Simulation summary

CrMn3Te4 (space group P-3m1), (10-10) surface, 7.1 Å film by DFT (PBE) (remark: not the ground state) => magnetization M 1.92 μB/atom
ordered Ba<sub>0.5</sub>Sr<sub>0.5</sub>TiO<sub>3</sub> (space group #160) by DFT (PBE) => ΔH<sub>f</sub> -3.12 eV per atom